chlorinated monoclinic HfO2(-111), with 2.3 terminal Cl and 6.9 bridging Cl per nm², reaction Cl* + BuSH → SBu* + HCl (BuSH = butanethiol), 1.31 nm² cell
functional: rev-vdW-DF2//r2SCAN+rVV10
remark: not checked against measurements; includes the strain of a crowded layer
reaction energy (from the separated reactants to the adsorbed products): 0.12 eV
reaction energy (from the separated reactants to the separated products): 0.46 eV
desorption energy of the gaseous product: 0.34 eV

Cl on O's site in amorphous In-Ga-Zn oxide (In:Ga:Zn = 1:1:2), at an O site originally bonded to Zn at 1.97 Å, In at 2.12 Å, In at 2.17 Å, In at 2.30 Å, Fermi level at the conduction band minimum, against ½Cl2 and ½O2
functional: DD-PBE0
remark: a learned potential made the glass; not checked against measurements; one site in one model; includes a lasting rearrangement of the glass
formation energy (charge +1): 2.49 eV
formation energy (charge -1): 1.68 eV

Zr(NMe2)4 adsorbed on Si(100)-(2×1), with one F on each dimer atom, coverage 0.85 per nm², reacted: split into ZrC4H12N2F2 (with F2 from the surface, unbound) and 2 × C2H6N (on Si), 2 Zr-N bonds opened
functional: ωB97M-V//r2SCAN+rVV10
remark: not checked against measurements; other products may be lower
reactive adsorption energy from the gas (negative if exothermic): -3.03 eV

tetragonal (P42/nmc) Hf0.5Zr0.5O2:La with La at a cation-site fraction of 12.5% and compensating V_O at an O-site fraction of 3.12%, clamped to the polar phase's (001) plane at 0% biaxial strain, in its own lowest orientation, one quasi-random Hf14Zr14La4O62 cell
functional: r2SCAN+rVV10
remark: the tetragonal cell is distorted, and is tetragonal only on average
effective coordination number of O: 3.3
mean bond length of O: 2.163 Å